Al4Cu5Ni in No. 156
functional: HISS
remark: doubtful
volume: 13.4 Å³ per atom

AuAg2Bi4 in C2/m
functional: PBEsol+D3(BJ)
density of states within about 0.2 eV of the Fermi level: 0.397 states/eV per atom